Computed values

Compound, Space group, System, Method, Remark, Result
the reaction HCOOH* → HCO* + OH* on Ru(0001) precovered with 5.9 CH3 per nm², -, 1.02 nm² cell, RPBE//rev-vdW-DF2, not checked against measurements; an adsorbed state may be short-lived, reaction energy with each species adsorbed separately -0.22 eV
α-Al₂O₃, "R3̄c, No. 167", "Ga_{Al}-Y_{Al}, charge -1, spin 1/2, about C1 symmetry, nucleus: O with 3 Al at 1.82 to 2.01 Å, 2.27 Å from the atom with the most spin", DD-PBE0 on HSE06 geometries, this charge is never the stable one, isotropic part of the ¹⁷O hyperfine tensor -80.2 MHz; A_dip(¹⁷O) (A∥ = A_iso + 2A_dip) -8.73 MHz; quadrupolar coupling constant χ of oxygen-17 2.24 MHz; net spin within the atom's Voronoi cell 0.063 electrons
"hydroxylated α-cristobalite SiO₂(101) (single silanols, 4.9 OH/nm²)", -, "reaction Zn-O-H* + LaCp3 → Zn-O-La(C5H5)2* + CpH (next cycle's ligand exchange; following O-H* + ZnMe2 → O-ZnMe* + CH4 and then O-ZnMe* + H2O → O-Zn(OH)* + CH4; the grafted Zn is bonded to one O and one OH of the surface), 1.63 nm² supercell", r2SCAN+rVV10, other bonds change too, "change in zero-point energy from the adsorbed initial state to the transition state -0.15 eV; zero-point energy correction to the transition-state energy relative to the separated reactants -0.09 eV; zero-point vibrational energy (ZPVE) correction to the energy of reaction, from separated reactants to separated products 0.00 eV"
non-crystalline InGaZnO₄, -, "In atom (neighbours O at 2.12, 2.12, 2.14 and 2.16 Å; H at 1.80 Å; nearest metal Zn at 2.98 Å; 1.8 Å from the defect) at interstitial H (charge -1; as H on metal; nearest metals In at 1.8 Å, In at 2.2 Å, Zn at 2.4 Å, Ga at 3.1 Å and Ga at 3.3 Å)", LAK on r2SCAN geometries, "such values missed their lab check, which had only other elements; a learned potential made the glass; usually not the lowest form at this charge; includes a lasting rearrangement of the glass", indium-115 quadrupolar coupling C_Q 327 MHz; electric field gradient asymmetry parameter 0.54
amorphous In-Ga-Zn-O (In:Ga:Zn = 2:3:1), -, "O atom (bonded to 1 Ga and 2 Zn; 3.96 Å from the defect) at an O vacancy (charge +2; the missing O was bonded to 1 In and 2 Ga; nearest metals Ga at 2.0 Å, In at 2.0 Å, Ga at 3.0 Å, Ga at 3.1 Å and Ga at 3.5 Å)", LAK on r2SCAN geometries, such values missed their lab check; a learned potential made the glass, ¹⁷O quadrupolar coupling constant C_Q 4.18 MHz
monoclinic ZrO₂, "P2₁/c, No. 14", "La_{Zr}-Sc_{Zr}, charge -1, spin 1/2, about C1 symmetry, nucleus: Zr with 7 O at 2.03 to 2.35 Å, 3.84 Å from the atom with the most spin", r2SCAN on HSE06 geometries, this charge is never the stable one; the isotropic part is numerically unsure by about 3 MHz; the isotropic part lacks core polarization; in a test radical the isotropic part was over 25% off the all-electron value, ⁹¹Zr isotropic hyperfine coupling constant -0.97 MHz
interstitial H near the Al₂O₃/Ge(001) interface, -, "0.9 Å into the amorphous Al2O3 from interface 1, the upper (001) face of Ge against Al2O3, bonded to 1 O at charge +1, bonded to 1 O at charge -1", TASK, "one site in one model; includes a wider rearrangement of the stack; the H stays a proton, with its electrons on the stack's own atoms; the same calculation in HSE06 missed its lab check", U_eff (q = 0) -0.66 eV
"Ge_Zn-doped Zn₂SnO₄ (P₄₁₂₂) at 3.12% Zn-site occupancy, 7.7×10²⁰ cm⁻³", -, "uncharged dopants in a regular array, each next to 6 oxygen atoms, r2SCAN lattice as before doping, point symmetry 2 at the dopant, SOC ignored", DFT (r2SCAN), "not checked against measurements; another form is close in energy, and other methods may prefer it", "scattering potential of the dopant for conduction electrons (product of cell volume and r.m.s. matrix element, wave vector change 0.63 Å⁻¹, 1.11 eV from the band edge) 120 eV Å³"